First-principles data

| compound | symmetry | case | method | result |
|---|---|---|---|---|
| Hf$_{2}$WMo$_{3}$N$_{6}$ | P3m1, trigonal | -0.8% uniaxial strain along [0001] | PET-OMAD-S (machine-learned potential) | strain energy per atom 0.980 meV per atom; tension-positive uniaxial stress -3.900 GPa |
| C | R$\bar{3}$m, rhombohedral | +1.6% biaxial strain in the (0001) plane, other dimensions held | LDA | strain energy per atom 17.15 meV per atom; mean in-plane stress σ$_{∥}$ (positive = tensile) 18.70 GPa |